Simulation summary

Compound & Symmetry & Theory & net spin moment [μB per atom] \\
\hline
Ta2W3Sn & P4/nmm & DFT (r2SCAN) & 0.00 \\